| Compound | Symmetry | System | Functional | Remark | Result |
|---|---|---|---|---|---|
| bare β-Si3N4(0001) | - | N atom (in C10H29N5Ta; bonded to 2 C and Ta, and to Si of the surface; N-C 1.48 to 1.49 Å, N-Ta 2.58 Å, N-surface Si 1.80 Å) of reacted Ta(NMe2)5 (split into C8H23N4Ta (on N and Si), H (on N) and C2H6N (on Si)), coverage 0.67 per nm² | PBEsol ΔSCF on r2SCAN+rVV10 geometries | its lab check passed, but had no case like this; the surface is metastable, as it has a lower form; other products may be lower | E_B(N 1s) (adsorbate-free surface E_vac = 0, calibrated to one experimental line) 405.00 eV; N 1s relative binding energy (substrate line set to zero) 2.19 eV |
| rutile TiO2 | P42/mnm | Rh on Ti's site, charge +2, spin 3/2, about C2 symmetry, nucleus: O with 3 Ti at 1.93 to 1.99 Å, 4.5 Å from the atom with the most spin, mean of 4 alike | HSE06 hybrid DFT | the ground state is unsure; the sign means little, as η is near 1 | ¹⁷O quadrupolar coupling constant C_Q 1.52 MHz; η_EFG 0.90 |
| adsorbate-free Al (111) facet | - | surface Al atom (bonded to 9 Al, and to O of the adsorbate; level with the adsorbate-free surface's top heavy atom; one of 2 alike) beside reacted NO (split into N (on Al) and O (on Al)), coverage = 0.91/nm2 | PBEsol ΔSCF on r2SCAN+rVV10 geometries | its lab check passed, but had no case like this; other products may be lower | BE(Al 2p3/2) relative to the Fermi edge with single-line experimental calibration 73.07 eV; Al 2p3/2 relative binding energy (substrate line set to zero) 0.42 eV |
| elementary step CH3CH(CH3)OH* → CH3CH(CH3)O* + H* on (CH3)3CN-covered Mo(110) with 2.9 preadsorbed (CH3)3CN per nm² | - | A = 1.75 nm² | harmonic transition-state theory on optB88-vdW//rev-vdW-DF2 | the same calculation in rev-vdW-DF2 missed its lab check on clean surfaces' barriers; may be too fast, as any rise to the separated fragments isn't counted | log10 k_fwd (s⁻¹) at 200 °C 11.1; log10 k_fwd (s⁻¹) at 300 °C 11.3; log10 k_fwd (s⁻¹) at 400 °C 11.4 |
| hexagonal lanthanum oxide | - | sulfur–vacancy complex (S_O–V_O), in the lowest-energy configuration along its migration path | DFT (PBEsol) | not checked against measurements | lowest principal value of the elastic dipole tensor for q = +2, E_F = E_VBM (positive = expansive) 12.9 eV; elastic dipole P_mid (intermediate eigenvalue, positive for outward expansion of the crystal), charge +2, E_F = VBM 15.4 eV; largest principal value of the elastic dipole tensor in charge state +2 with the Fermi level at the VBM (positive for lattice expansion) 16.6 eV |
| 4H-silicon carbide | - | scandium–scandium complex (Sc_Si–Sc_Si), kk configuration on the Si sublattice in 4H, -1 charge state, total spin 1/2, near-C1 symmetry | DD-PBE0 on HSE06 geometries | - | total spin population on the C atoms 0.85 electrons; total spin population on the Sc atoms 0.12 electrons; total spin population on the Si atoms 0.03 electrons |
| interstitial O at the coincidence interface of tetragonal MoSi2(110) with O-terminated α-quartz SiO2(0001) | - | one impurity atom per 1.59 nm², near-coincidence match of 9:7 surface cells, in-plane rotation 19°, misfit accommodated by straining SiO2 4.4% and 4% | DFT (PBEsol) | not checked against measurements; an idealized interface, with no sites tried inside the SiO2; the partner has distorted | lowest segregation energy relative to an interstitial site in bulk MoSi2 (negative = favored) -4.54 eV |
| bulk solid LaCl3 | P63/m | etch reaction LaCl3(s) + 2 HCOOH(g) → LaCl(HCOO)2(g) + 2 HCl(g) | rev-vdW-DF2//r2SCAN+rVV10 | only r2SCAN+rVV10 has a lab check's verdict | net reaction energy per atom removed 2.82 eV |
| a single Cu adatom at an A step (with a square microfacet) of Zn(0001) | - | - | RPBE | the same calculation in r2SCAN+rVV10 missed its lab check on metal adatoms; the adatom is metastable, as it's lower once it enters or rearranges the surface | adatom adsorption energy at the lower step edge, referenced to the isolated atom (negative if bound) -2.656 eV |
| amorphous In-Ga-Zn oxide (In:Ga:Zn = 1:3:6) | - | O atom (bonded to 2 Ga and 1 Zn; 3.55 Å from the defect) at an O vacancy holding one H (charge -1; as H on metal; the missing O was bonded to 1 In, 1 Ga and 2 Zn; nearest metals Zn at 1.5 Å, Ga at 1.7 Å, Zn at 2.0 Å, In at 2.6 Å and Ga at 3.5 Å) | r2SCAN meta-GGA | not checked against measurements; a learned potential made the glass; metals trap two of the electrons, and in HSE06 such forms are almost never as stable as charge +1; without the cell's charged background, about 0.2 eV higher per unit of positive charge; with the core hole its sign may differ | O 1s binding energy shift without final-state effects, relative to the O average in the defect-free film -0.22 eV; defect-induced initial-state shift in the O 1s binding energy of the same atom -0.14 eV |
| F_S in free-standing monolayer Janus 2H-MoSSe | - | - | HSE06 hybrid DFT | such values missed their lab check | donor level (0/+) above E_v 1.09 eV; donor level (0/+) below E_c 1.02 eV; (+1/0) charge transition level relative to the vacuum level -4.98 eV; acceptor level (-/0) above E_v 2.11 eV; acceptor level (-/0) below E_c 0.00 eV; (0/-1) charge transition level relative to the vacuum level -3.96 eV |
| single yttrium atom on the TiN(111) surface capped by a full NH monolayer at the lattice sites of the next nitrogen layer | - | - | transition-state theory on rev-vdW-DF2 | the same calculation in r2SCAN+rVV10 missed its lab check on barriers; it has partly or wholly broken a bond of the surface; an idealized termination; the prefactor is assumed, and may be tenfold off | single-path hopping rate in the most favorable direction at 25 °C 3.3e-10 s⁻¹; single-path hopping rate in the most favorable direction at 100 °C 1.2e-05 s⁻¹; single-path hopping rate in the most favorable direction at 250 °C 2.2 s⁻¹; single-path hopping rate in the most favorable direction at 400 °C 1900 s⁻¹ |
| cubic ZrN (zirconium nitride) | Fm-3m | iridium-for-zirconium substitution (Ir_Zr) | optB86b-vdW on r2SCAN geometries | not checked against measurements | defect formation energy of dissolved Ir, chemical potentials fixed by bulk Ir and bulk Zr 5.75 eV |
| gaseous SiMe3(OtBu) | - | name: (tert-butoxy)trimethylsilane | G0W0@ωB97X-D3(BJ)//ωB97X-D3(BJ) | - | electron binding energy of occupied level 1, numbered downward from the highest with degenerate levels taken together 9.9 eV; electron binding energy of occupied level 2, numbered downward from the highest with degenerate levels taken together 10.3 eV; electron binding energy of occupied level 3, numbered downward from the highest with degenerate levels taken together 11.2 eV; electron binding energy of occupied level 4, numbered downward from the highest with degenerate levels taken together 12.7 eV; electron binding energy of occupied level 5, numbered downward from the highest with degenerate levels taken together 13.0 eV; electron binding energy of occupied level 6, numbered downward from the highest with degenerate levels taken together 13.2 eV |
| near-interfacial V_O defect with one N atom added, a-HfO2 on a-SiO2 | - | 2.7 Å into the a-HfO2 from interface 1 | HSE06 hybrid DFT | one site in one model; the passivant doesn't stay bonded at the defect | total spin moment in charge state +5 0.00 μB; shortest interatomic distance from the N atom to a bonded neighbour, O, charge state +5 1.239 Å; IAO charge of the N atom, charge state +5 0.34 e |
| rutile cell of 16 TiO2 formula units in which 1 Ga and 1 V occupy Ti sites | - | most stable ordering identified (Cm), optimized at zero stress, undistorted rutile axes labeled so that a ≤ b | DFT-LDA | the same calculation in r2SCAN+rVV10 missed its lab check; the cell is polar, so this may be a frozen ferroelectric's response; undoped rutile TiO2 comes out much too soft | soft-mode frequency (E ∥ a) 55 1/cm; ω_soft (E ∥ b) 55 1/cm; soft-mode frequency along the c axis 87 1/cm; fraction of the a-axis ionic permittivity due to the soft mode 0.12; relative contribution of the soft mode to the lattice dielectric constant along b 0.12; relative weight of the soft mode in the phonon part of the permittivity (E ∥ c) 0.25 |